Computed values

1. Mo in Im-3m, interstitial S at the ⟨100⟩ edge dislocation, Burgers vector ⟨100⟩, line along ⟨011⟩, glide plane (011), one defect per 8.9 Å of line: PBEsol nearest-neighbor distance of S in the bulk 2.14 angstrom, net charge on the sulfur atom from Löwdin population analysis, in the bulk 0.31 e
2. elemental silicon in No. 227, S on Si's site at the Lomer edge dislocation, Burgers vector 1/2⟨110⟩, line along ⟨110⟩, glide plane (001), core structure: 5/7 ring, one defect per 15.4 Å of line: r2SCAN (remark: the crystal between the cell's cores is strongly sheared) nearest-neighbor distance of S in bulk, q = +1 2.44 angstrom, Löwdin charge of S in the bulk, charge state +1 -0.08 e, local magnetic moment of S in the bulk host, charge state +1 (Hirshfeld partitioning) 0.06 μ_B
3. aluminium in No. 225, interstitial S at the 1/2⟨110⟩ 60° dislocation, Burgers vector 1/2⟨110⟩, line along ⟨110⟩, glide plane (111), one defect per 8.5 Å of line: PBEsol nearest-neighbor distance of S in the bulk 2.22 angstrom, net charge on the sulfur atom from Löwdin population analysis, in the bulk -0.02 e
4. InP in F-43m, S on P's site at the P core of the 30° Shockley partial, Burgers vector 1/6⟨112⟩, line along ⟨110⟩, glide plane (111), core structure: glide set, with its core atoms paired along the line, one defect per 16.7 Å of line: r2SCAN S nearest-neighbour distance at the dislocation core (q = +1) 2.59 angstrom, q_Löwdin(S) at the dislocation core, defect charge q = +1 -0.27 e, distance of the lowest-energy site from the dislocation core centre, charge state +1 4.1 angstrom, ΔV/V (Voronoi) of its most favorable site in the clean core (q = +1) -5.0 %